- ScCu5 in P6/mmm, Ag substituting for Cu (6-fold site), 1 in 30: HSE06 near-Fermi-level density of states (DOS, window half-width ≈ 0.4 eV) 0.407 states/eV per atom
- ScMnGe (10-10) in P-62m, no. 189, film thickness 11.3 Å: PBEsol E_surf 2.06 J m-2
- HfTiPdCu (110) in P4mm, no. 99, film thickness 9.1 Å: MGGAC near-Fermi-level density of states (DOS, window half-width ≈ 0.2 eV) 0.695 states/eV per atom
- TaWS4 in Pmmn, no. 59, niobium at the tantalum position, 1-in-4 replacement: HSE06+D3(BJ) (remark: doubtful: it includes the strain energy of another functional's geometry) ΔE_sub 0.04 eV
- MgBi2O6 in P42/mnm: evGW0@r2SCAN calculated direct band gap 1.189 eV; vs observed: band gap = 1.8 eV (approximate, n-type conducting)
- Sn7Ge2Si5 in Imm2, no. 44, gallium at the tin position (site 6 of 7), 1-in-14 replacement: LDA (remark: doubtful: it includes the strain energy of another functional's geometry) ΔE_sub -0.18 eV
- CsBr (11-20) in P6_3/mmc, no. 194, film thickness 12.4 Å: HSE12 calculated bandgap energy 4.98 eV; vs observed: bulk CsBr (Pm-3m): band gap = 7.3 eV
- MgI2 in R-3m, no. 166, ultrathin sheet, thickness of 2 layers: HISS calculated bandgap energy 4.99 eV
- ZrV6Mn2 in C2/m, no. 12: r²SCAN mean Mn–neighbor distance (8 nearest neighbors) 2.541 Å
- Mg2CdSn3O6 in Cm, neutral Cd vacancy, 48-atom cell, from the pure elements: rVV10 defect formation enthalpy ΔHf 3.93 eV
- SrMg2H6 in P4/mmm, no. 123, antimony at the magnesium position, 1-in-8 replacement: HSE06 (remark: doubtful: it includes the strain energy of another functional's geometry) ΔE_sub 3.73 eV
- NiBi2F8 in C2/m, no. 12, ultrathin sheet, thickness of 2 layers: rVV10 (remark: not the ground state; doubtful: this method may have relaxed the cell to another structure than the given one) EA 6.29 eV
- CsRbY2Se4 (11-20) in P-6m2, no. 187, film thickness 10.4 Å: r²SCAN E_surf 0.56 J m-2
- Ca3PdGa3Ge2 in P31m, no. 157, aluminum at the germanium position, 1-in-6 replacement: r²SCAN near-Fermi-level density of states (DOS, window half-width ≈ 0.4 eV) 0.360 states/eV per atom
- Ba4NiPt7P12 in P-1, no. 2: HSE06 (remark: doubtful: the k-points may have missed a band edge, or a crossing of bands) calculated bandgap energy 0.48 eV
- Sc3O in P6_3/mcm, no. 193, neutral carbon at an interstitial site, Sc-rich case, periodic cell with 24 atoms: AM05 (remark: doubtful: it includes the strain energy of another functional's geometry) defect formation enthalpy ΔHf -1.21 eV
- EuGe2-type BaSi2, sodium at the barium position, doped with 16.7% sodium: r²SCAN near-Fermi-level density of states (DOS, window half-width ≈ 0.4 eV) 0.269 states/eV per atom
- AlGa3TeSeS2 in Cm, no. 8: HSE06+D3(BJ) energy at which optical absorption first reaches 10 per micrometre 3.316 eV, R at 589 nm 23.44 %, 589 nm refractive index 2.876, k (589 nm) 0.052, 193 nm refractive index 2.378, k (193 nm) 2.361
- Bi2STeI2, selenium at the iodine position (site 2 of 2) in a sheet, 1-in-12 replacement: SCAN (remark: doubtful: it includes the strain energy of another functional's geometry) ΔE_sub 1.42 eV
- CsTlTe (11-20) in P3m1, no. 156, film thickness 14.9 Å: HSE06 E_surf 0.11 J m-2
- Mg2Zn3Se4Te (11-20) in R3m, no. 160, film thickness 8.2 Å: HSEsol+SOC calculated direct band gap 2.756 eV
- Nb7Au in P4/mmm, no. 123, titanium at the niobium position (site 3 of 3), 1-in-28 replacement: HSE06 near-Fermi-level density of states (DOS, window half-width ≈ 0.4 eV) 0.674 states/eV per atom
- Nb3AsP2 (010) in Fdd2, no. 43, film thickness 7.1 Å: BEEF-vdW (remark: doubtful: it includes the strain energy of another functional's geometry) E_surf 2.00 J m-2
- Sc2Ag2Al (110) in Cmmm, no. 65, film thickness 12.6 Å: vdW-DF3-opt1 near-Fermi-level density of states (DOS, window half-width ≈ 0.2 eV) 0.950 states/eV per atom
- L12 Pt3Al, titanium at the platinum position, doped with 4.17% titanium: r²SCAN near-Fermi-level density of states (DOS, window half-width ≈ 0.4 eV) 0.442 states/eV per atom
- NbRhPtCu in I-4m2, Fe substituting for Rh, 1 in 8: MACE-MPA-0 (machine-learned potential) ΔE_sub 1.11 eV
- MgPt2In in P4/mmm, Ag substituting for Pt, 1 in 16: r2SCAN+rVV10 near-Fermi-level density of states (DOS, window half-width ≈ 0.4 eV) 0.312 states/eV per atom
- Ir3Rh2 in I4/mmm, no. 139: TPSS near-Fermi-level density of states (DOS, window half-width ≈ 0.4 eV) 1.116 states/eV per atom
- CdZn3S3Se (010) in Cm, no. 8, film thickness 3.9 Å: N12-SX EA 2.80 eV
- Be2HgZnSe4 in Cm, (010) surface, 3.9 Å film: PBEsol+D3(BJ) ionization potential (IP) 6.03 eV
- fergusonite LuNbO4, sodium at the niobium position, 1-in-4 replacement: PBEsol+SOC total spin magnetic moment of the cell 3.991 μB, largest atomic spin magnetic moment 0.625 μB, largest orbital moment magnitude on any atom 0.019 μB
- ZnGaNO in Pca2_1, no. 29, germanium at the gallium position, 1-in-8 replacement: r²SCAN unit-cell edge length a 5.571 Å, b 6.433 Å, lattice parameter c 5.223 Å, avg. dopant–NN distance (4 neighbors) 1.860 Å, ΔV/V (per-atom volumes) 0.862 %